Computed values

Task: estimate the revTPSS result for FeIr5 (Cmmm).
Answer: volume 13.6 Å³ per atom

Q: What does HSE06 give for AlBe4Ir (F-43m)?
A: The computed band gap is 1.18 eV.

Q: What does r2SCAN give for Rh5Sr8 (Pm-3m)?
A: The density is 5.29 g/cm³, the energy above competing phases is 113 meV/atom, the cohesive energy is 3.30 eV/atom and the states at Fermi level is 0.84 per eV per atom.

Task: estimate the G0W0 from r2SCAN, with the vacuum from r2SCAN result for the (120) surface plane of AlGa2InO6 (Pna21) (atoms: as cut).
Answer: ionisation energy by G0W0 8.47 eV and electron affinity by G0W0 3.49 eV

Task: estimate the r2SCAN+rVV10 result for Mg2CdZn2Se5 (Imm2).
Answer: binding energy of a hydrogen-like donor 34.7 meV, orbital radius of a hydrogen-like donor 25.0 Å and static permittivity that screens a point charge 8.3

Q: What does r2SCAN+rVV10 give for the (22-1) surface of Cd2ZnSe3 (Cc)?
A: The surface energy is 0.62 J/m².

Q: What does r2SCAN give for Sc8Al4C3N (R-3m) (no spin)?
A: The density is 3.14 g/cm³, the cohesive energy is 5.35 eV/atom and the states at Fermi level is 0.32 per eV per atom.

Q: What does r2SCAN give for ZnTeO4 (P2/c)?
A: The density is 6.39 g/cm³, the energy above competing phases is -24 meV/atom and the cohesive energy is 3.76 eV/atom.

Q: What does perturbation theory for the dielectric response (r2SCAN) give for Mg2GeO4 (Fd-3m)?
A: The electronic permittivity behind the polarons is 3.17.

Task: estimate the HSE06 result for In5TlS6 (P21/m).
Answer: computed least direct gap 1.83 eV and computed band gap with spin-orbit coupling 1.70 eV

Task: estimate the HSE06 result for ThSiO4 (I41/amd).
Answer: computed band gap 6.92 eV

Q: What does RPBE give for the (112) surface plane of FeRe2Ge (I-4m2)?
A: The adsorption energy of N by RPBE is -0.87 eV.

Q: What does r2SCAN give for Zr2AlN (P63/mmc)?
A: The bulk modulus is 151 GPa.

Task: estimate the HSE06, as a correction to r2SCAN result for the (100) surface plane of β-V2Pb3O8.
Answer: electron affinity by HSE06 1.98 eV and ionisation energy by HSE06 6.25 eV

Q: What does an estimate of Ce³⁺'s light (r2SCAN+U ΔSCF and a learned potential's force constants, scaled to measurement) give for Sr6ZrO8 (Fm-3m)?
A: The estimated energy of Ce³⁺'s 5d-4f emission is 2.37 eV.

Q: What does HSE06 with spin-orbit coupling where it matters, averaged at 300 K, over all directions give for In2GeSe (I-42d)?
A: The mean hole mass in HSE06 is 0.73 mₑ.

Task: estimate the r2SCAN result for the (11-20) surface of Li5Cu2Ge2 (P-3m1) (remark: on (11−20), O next to Li, H to Ge).
Answer: energy of H2O's fragments side by side in r2SCAN -1.94 eV

Q: What does r2SCAN give for Ag13In2 (P-1)?
A: The shear modulus is 26 GPa and the Young's modulus is 73 GPa.

Q: What does HSE06+D3 give for CdIn2GeSb4 (I-42m)?
A: The computed band gap is 0.46 eV.

Q: What does r2SCAN give for the (001) surface plane of MgPrGe (I4/mmm)?
A: The work function is 2.75 eV.

Task: estimate the r2SCAN result for Al4Fe3Mn (P4/mmm).
Answer: largest atomic moment 2.98 μB, magnetisation 0.06 T, size of the spin polarisation at Fermi level 14 % and lead of parallel spins over the best other order -78 meV per magnetic atom

Task: estimate the r2SCAN+rVV10 result for SiSe (C2/m).
Answer: computed band gap 0.00 eV

Q: What does RPBE give for the (100) surface of HgSn3SbAs (P21/m)?
A: The work function is 4.11 eV.

Q: What does r2SCAN give for dilute-limit W incorporation in Ti8N5 (P-4m2)?
A: The heat of solution of W is 1.39 eV, the heat of solution of W at saturation is 1.41 eV and the change of volume by one atom of W is -0.8 Å³.